Calculated properties

Formula  Theory  Result
body-centered cubic niobium (110)/orthorhombic calcium zirconate (001) interface  r2SCAN+rVV10  shortest distance across 2.19 Å; interface dipole 2.33 eV
B32 LiGa (110)/B3 aluminum antimonide (110) interface  r2SCAN+rVV10  shortest distance across 2.55 Å; interface dipole 0.308 eV
cubic TiRu (100)/scheelite zirconium germanate (001) interface  r2SCAN+rVV10  shortest distance across 1.96 Å; interface dipole 0.254 eV
orthorhombic ruthenium diboride (110)/rhombohedral aluminum fluoride (11-20) interface  r2SCAN+rVV10  shortest distance across 1.50 Å; interface dipole -1.77 eV
I4/m Ta4N5(100) on F-43m SiC(100)  r2SCAN+rVV10  shortest distance across 1.41 Å; interface dipole -2.63 eV
orthorhombic hafnium monosilicide (210)/chalcopyrite CuBS2 (101) interface  r2SCAN+rVV10  shortest distance across 2.30 Å; interface dipole -0.493 eV
body-centered cubic niobium (111)/trigonal MgO2H2 (0001) interface  r2SCAN+rVV10  shortest distance across 2.16 Å; interface dipole 3.23 eV
pyrite-type palladium diantimonide (100)/zinc-blende boron nitride (110) interface  r2SCAN+rVV10  shortest distance across 2.50 Å; interface dipole -0.347 eV
face-centered cubic palladium (111)/hexagonal molybdenum disulfide (0001) interface  r2SCAN+rVV10  shortest distance across 2.38 Å; interface dipole 0.212 eV
tetragonal CuMnAs (100)/rhombohedral antimony telluride (0001) interface  r2SCAN+rVV10  shortest distance across 2.54 Å; interface dipole -0.723 eV
body-centered cubic potassium (111)/trigonal hafnium diselenide (0001) interface  r2SCAN+rVV10  shortest distance across 3.09 Å; interface dipole -2.77 eV
Fd-3m ZnGa2O4(100) on Fd-3m C(100)  r2SCAN+rVV10  shortest distance across 1.22 Å
orthorhombic V3B4 (001)/tetragonal nickel fluoride (100) interface  r2SCAN+rVV10  shortest distance across 1.98 Å; interface dipole -1.65 eV
rhombohedral PtTe (0001)/cubic germanium (111) interface, fit 2  r2SCAN+rVV10  shortest distance across 2.70 Å; interface dipole -0.131 eV
tetragonal Ta2Ni (110)/loellingite iron diarsenide (101) interface  r2SCAN+rVV10  shortest distance across 2.40 Å; interface dipole -0.822 eV
cubic gallium nitride (111)B/wurtz-stannite AgCd2GaS4 (110) interface, fit 2  r2SCAN+rVV10  shortest distance across 1.77 Å
Fm-3m TiN(100) on F-43m ThNiSn(100)  r2SCAN+rVV10  shortest distance across 1.83 Å; interface dipole -0.880 eV
face-centered cubic platinum (110)/tetragonal bismuth oxyselenide (103) interface  r2SCAN+rVV10  shortest distance across 2.11 Å; interface dipole 0.886 eV
I4/mcm Ir3Si(001) on R-3m Bi2Te2S(0001)  r2SCAN+rVV10  shortest distance across 2.61 Å; interface dipole 0.837 eV
hexagonal magnesium (10-10)/zircon gadolinium vanadate (110) interface  r2SCAN+rVV10  shortest distance across 2.02 Å; interface dipole -0.988 eV
hexagonal vanadium aluminum carbide (0001)/tetragonal copper gallium sulfide (103) interface, fit 2  r2SCAN+rVV10  shortest distance across 2.29 Å; interface dipole -0.657 eV
P-62m Pd2Si(10-10) on P-421m BaSe3(100)  r2SCAN+rVV10  shortest distance across 2.24 Å; interface dipole -0.479 eV
body-centered cubic tantalum (110)/m-LaVO4 (010) interface  r2SCAN+rVV10  shortest distance across 2.12 Å; interface dipole 1.19 eV
cubic ScPd3 (100)/rhombohedral NaErS2 (10-14) interface  r2SCAN+rVV10  shortest distance across 2.57 Å; interface dipole 0.781 eV